Q: What does the study of doping limits (r2SCAN, against HSE06's band edges) give for chalcopyrite zinc silicon diphosphide (#122)?
A: The n-type doping limit below the conduction-band bottom is -0.065 eV and the p-type doping limit above the valence-band top is -0.08 eV.

Task: estimate the r²SCAN result for ScCo2Ga (Fm-3m).
Answer: shear modulus 78 GPa and Young's modulus 189 GPa

Task: estimate the r2SCAN+rVV10 result for rhombohedral La<sub>2</sub>AsS (#166).
Answer: density 5.84 g/cm³, cohesive energy 5.82 eV/atom and states at Fermi level 0.363 per eV per atom

Q: What does r²SCAN give for Zr4PS5 (C2/m)?
A: The elongation of the equilibrium shape is 1.26, the flatness of the equilibrium shape is 1.25, the share of the equilibrium shape on its main form of face is 34.8 %, the mean surface energy of the equilibrium shape is 0.53 J/m², the formation energy of a 5 nm particle is -1.659 eV per atom and the sphericity of the equilibrium shape is 0.84.